Simulation summary

the reaction MoCl4* → MoCl3* + Cl* on Si-terminated Mo3Si(110) precovered with 5.9 I per nm², 1.35 nm² cell; rev-vdW-DF2; Mo-Cl bond length in the transition state (breaking bond): 3.32 angstrom; magnitude of the imaginary vibrational wavenumber at the saddle point, slab kept rigid: 28 cm-1; q$_{Bader}$(ads) at the TS: -0.53 e; ZPE(TS) − ZPE(reactant state): 0.00 eV